Calculated properties

K2NaBP2 [C2/m], at 300 K / r2SCAN+rVV10 / anharmonic linewidth/frequency (heat-capacity-weighted, %) 3.2
Na6Mg2(CO3)4(SO4) [Fd-3], at 300 K / r2SCAN meta-GGA / anharmonic linewidth/frequency (heat-capacity-weighted, %) 3.3
potassium hexahydroxostannate (K2Sn(OH)6) [R-3], temperature: 300 K / r2SCAN meta-GGA / anharmonic linewidth/frequency (heat-capacity-weighted, %) 3.2
LiBaBO3 [P21/c], temperature: 300 K / r2SCAN meta-GGA / anharmonic linewidth/frequency (heat-capacity-weighted, %) 3.3
LiAsO3 [C2/c], at 300 K / r2SCAN meta-GGA / anharmonic linewidth/frequency (heat-capacity-weighted, %) 5.7
Rb2LiLa(BO3)2 [P21/c], temperature: 300 K / r2SCAN meta-GGA / anharmonic linewidth/frequency (heat-capacity-weighted, %) 3.4
Gd(SO4)(OH) [P21/c], at 300 K / r2SCAN meta-GGA / anharmonic linewidth/frequency (heat-capacity-weighted, %) 2.2
Sr2Cu(HSeO3)2(SeO3)2 [P-1], at 300 K / r2SCAN meta-GGA / anharmonic linewidth/frequency (heat-capacity-weighted, %) 2.6